Task: estimate the PET-OMat-S (machine-learned potential) result for V₃MgN [No. 221] (on the lattice of MgTi3N).
Answer: shear modulus (VRH average) 13.41 GPa, E_VRH 39.00 GPa, C11 147.2 GPa, C12 140.6 GPa, C44 30.68 GPa and Poisson's ratio (Hill) 0.455

Task: estimate the PBEsol result for NaCl-type cadmium monosulfide (+2.4% biaxial strain in the (111) plane).
Answer: strain energy 9.134 meV atom⁻¹ and average in-plane stress (tensile positive) 3.025 GPa

Task: estimate the r²SCAN+rVV10+SOC result for Sn₂CuLu [No. 129] (remark: doubtful: it includes the strain energy of another functional's geometry).
Answer: enthalpy of formation -0.44 eV per atom

Task: estimate the rev-vdW-DF2 result for MoSnS₄ [No. 51].
Answer: computed E_g 0.00 eV

Task: estimate the SevenNet-0+D3(BJ) (machine-learned potential) result for hafnium germanate [No. 65].
Answer: bulk modulus 215 GPa
In the lab, HfGeO4 (I41/a) shows a bulk modulus of 242 GPa.

Q: What does DD-PBE0 give for In₂Ca₃O₆ [No. 139]?
A: The computed E_g is 2.89 eV.

Q: What does PET-OMAD-S (machine-learned potential) give for GaB4AsSb4 [Cm]?
A: The volume is 18.6 Å3/atom.

Task: estimate the PET-OMAD-S (machine-learned potential) result for W₃Si₄ [No. 139].
Answer: enthalpy of formation -0.37 eV per atom